Computed values

ZnCu4Hf (#216) was studied in DFT-LDA, where its average DOS within approximately ±0.2 eV of the Fermi level equals 0.185 states/eV per atom. AgPdY2 (#123) (+2% biaxial strain in the (110) plane) was studied in HSE06 hybrid DFT, where its average DOS within approximately ±0.2 eV of the Fermi level equals 0.575 states/eV per atom and its average of the two in-plane principal stresses (tension taken as positive) equals 2.282 GPa. GaB3N2Sb2 (#44) was studied in rev-vdW-DF2, where its average DOS within approximately ±0.2 eV of the Fermi level equals 0.212 states/eV per atom. Within vdW-DF-cx, Ba2ZnCuP2 (P-6m2) is found to have an average DOS within approximately ±0.2 eV of the Fermi level of 0.551 states/eV per atom and a max. atomic spin moment ms of 0.000 Bohr magnetons.